Computed values

Formula  Space group  System  measured  Theory  Calculated E$_{gap}$ [eV]
Ni$_{3}$GeSi$_{2}$  Pmm2  under biaxial strain of -1% in the (001) plane  -  PBE  0.00
Na2LaYO4  C2/m  -  -  GW (G0W0@PBE)  5.59
TaWMo4P6  Pmm2  -  -  PBEsol  0.00
TiMg$_{2}$SiO$_{6}$  R3  -1.2% strain applied along the [11$\bar{2}$0] axis  -  PBE  3.37
TiZrSr$_{2}$O$_{6}$  P4mm  under an applied pressure of 6 GPa  -  r²SCAN  3.06
InAuCl$_{4}$  C2/m  -  -  HSE06  2.16
Ru$_{3}$NbTaTi  Pmm2  under biaxial strain of -2.25% in the (001) plane  -  PBE  0.00
Sn$_{4}$CuAu$_{3}$  P2/m  -  -  r²SCAN  0.00
Al4SeS3  P3m1  -  -  PBE0@PBE  2.71
ReMoS$_{2}$Te$_{2}$  P3m1  under biaxial strain of +1.5% in the (0001) plane  -  LDA  0.00
SnAl$_{2}$MgO$_{6}$  R32  -  -  optB86b-vdW  1.73
α-GeTe  R3m  -  optical gap 0.5 eV  HSE06@PBE  0.63